DFT results

| Compound | Symmetry | Case | Theory | Remark | Orbital contribution to the transverse MR ratio (3-axis avg., B·λ = 100 T·nm) [%] | Orbital contribution to the transverse MR ratio (3-axis avg., B·λ = 1000 T·nm) [%] | Three-axis-averaged longitudinal orbital magnetoresistance at Bλ = 100 T·nm [%] | Three-axis-averaged longitudinal orbital magnetoresistance at Bλ = 1000 T·nm [%] |
|---|---|---|---|---|---|---|---|---|
| AlB2-type MgB2 | - | after r2SCAN structural relaxation | r²SCAN + Boltzmann transport with a constant mean free path | not checked against measurements | 0.23 | 14 | 0.065 | 3.9 |
| GaZnY | P63/mmc, no. 194 | after r2SCAN structural relaxation | r²SCAN + Boltzmann transport with a constant mean free path | not checked against measurements | 1.9 | 52 | 0.61 | 11 |
| Pt3Al | I4/mcm | r2SCAN structure | PBEsol + Boltzmann transport with a constant mean free path | not checked against measurements; the lattice has imaginary phonons at 295 K in one or more functionals | 1.4 | 31 | 0.74 | 18 |
| Cu2Cd Laves phase | P63/mmc | r2SCAN structure | PBEsol + Boltzmann transport with a constant mean free path | not checked against measurements | 4.5 | 74 | 2.5 | 34 |
| Ru3YB2 | P6/mmm, no. 191 | after r2SCAN structural relaxation | HSE06 + Boltzmann transport with a constant mean free path | not checked against measurements | 0.98 | 30 | 0.43 | 13 |
| GaRhY | Pnma, no. 62 | r2SCAN-relaxed structure, b < a < c | r²SCAN with spin–orbit coupling + Boltzmann transport with a constant mean free path | not checked against measurements | 3.5 | 74 | 1.4 | 23 |
| Li5Tl2 | R-3m | r2SCAN structure | r²SCAN with spin–orbit coupling + Boltzmann transport with a constant mean free path | not checked against measurements | 0.78 | 32 | 0.37 | 17 |
| Sn4IrLi | I4/mcm, no. 140 | after r2SCAN structural relaxation | r²SCAN + Boltzmann transport with a constant mean free path | not checked against measurements | 6.1 | 180 | 3.0 | 35 |
| Ni4HfP2 | P42/mnm, no. 136 | after r2SCAN structural relaxation | PBEsol + Boltzmann transport with a constant mean free path | not checked against measurements | 1.8 | 43 | 0.63 | 13 |
| BaSn5 | P6/mmm | r2SCAN structure | LAK + Boltzmann transport with a constant mean free path | not checked against measurements | 4.7 | 88 | 2.2 | 23 |
| AuMg2 | Pnma, no. 62 | r2SCAN-relaxed structure, b < a < c | r²SCAN + Boltzmann transport with a constant mean free path | not checked against measurements | 4.0 | 67 | 2.4 | 34 |
| Ga5Ta6 | P63/mmc, no. 194 | after r2SCAN structural relaxation | r²SCAN with spin–orbit coupling + Boltzmann transport with a constant mean free path | not checked against measurements | 2.1 | 57 | 0.86 | 16 |